Computed values

aqueous cleavage of the Si-O bond of SiF3-OB(OH)3⁻ (a cluster model of borosilicate glass) by water, associative reaction in pure water with 3 more waters included explicitly; PBE0-D3(BJ)/SMD//B3LYP-D4 (remark: this method missed its lab check); free energy of the pre-reaction complex with respect to the isolated reactants at 25 °C: 9.4 kJ/mol; Gibbs free energy of the first transition state (Si-O bond formation) relative to the separated reactants at 25 °C: 27.7 kJ/mol; free-energy difference at 25 °C (first intermediate, an adduct, minus separated reactants): 19.3 kJ/mol; Gibbs free energy change from the separated reactants to the second intermediate, an adduct, at 25 °C: -1.2 kJ/mol; free energy of the H-transfer transition state TS3 relative to the isolated reactants at 25 °C: 15.9 kJ/mol; free energy of adduct intermediate IM3 with respect to the isolated reactants at 25 °C: 5.4 kJ/mol
aqueous cleavage of the Si-O bond of Si(C2H5)(OH)2-OSiH3 (a cluster model of a low-k film or a silane's monolayer) by OH⁻, plus 3 explicit H2O, etchant conc. 1 M, proceeding associatively; LC-ωPBE-D3(BJ)/SMD//B3LYP-D4 (remark: this method missed its lab check); free energy of the pre-reaction complex with respect to the isolated reactants at 25 °C: -11.9 kJ/mol; Gibbs free energy of the first transition state (Si-O bond formation) relative to the separated reactants at 25 °C: 60.8 kJ/mol; G(adduct intermediate) − G(separated reactants) at 25 °C: 41.4 kJ/mol; ΔG of TS2 vs. separated reactants (Si–O cleavage, 25 °C): 49.2 kJ/mol; ΔG of the product complex vs. separated reactants (25 °C): -0.7 kJ/mol
aqueous Si(OH)3-OSiH3 + HF reaction (Si–O cleavage, SiO2 cluster model), plus 4 explicit H2O, etchant conc. 1 M, proceeding associatively; ωB97M-V/C-PCM//B3LYP-D4 (remark: this method missed its lab check); free energy of the pre-reaction complex with respect to the isolated reactants at 25 °C: 20.2 kJ/mol; Gibbs free energy of the first transition state (Si-F bond formation) relative to the separated reactants at 25 °C: 69.6 kJ/mol; free-energy difference at 25 °C (first intermediate, an adduct, minus separated reactants): 49.7 kJ/mol; Gibbs free energy change from the separated reactants to the second intermediate, an adduct, at 25 °C: 41.4 kJ/mol; ΔG of the product complex vs. separated reactants (25 °C): 13.3 kJ/mol
aqueous cleavage of the Si-N bond of Si(NH2)3-NHSiH3 (a cluster model of silicon nitride) by water (helped by NH4⁺), plus 3 explicit H2O, etchant conc. 1 M, proceeding associatively; PBE0-D3(BJ)/SMD//B3LYP-D4 (remark: this method missed its lab check); free energy of the pre-reaction complex with respect to the isolated reactants at 25 °C: 4.2 kJ/mol; relative Gibbs energy of TS1 (Si-O bond forming and H transfer, 25 °C, separated reactants taken as zero): 40.5 kJ/mol; free-energy difference at 25 °C (first intermediate, an adduct, minus separated reactants): -11.4 kJ/mol; ΔG‡(TS2, H transfer) measured from the separated reactants at 25 °C: -5.9 kJ/mol; Gibbs free energy change from the separated reactants to the second intermediate, an adduct, at 25 °C: -31.0 kJ/mol; free energy of adduct intermediate IM3 with respect to the isolated reactants at 25 °C: -26.4 kJ/mol